Calculated properties

Calculations on WMo3C4 (space group P63/mmc) (+2.4% biaxial strain in the (0001) plane) with PBEsol yield an atomic volume of 11 Å³ per atom.

Calculations on rhombohedral chromium(III) oxide (space group No. 167) with PBEsol yield a formation energy per atom of -2.0 eV atom⁻¹. In the lab, it shows a formation enthalpy of -1139.7 kJ/mol (298 K).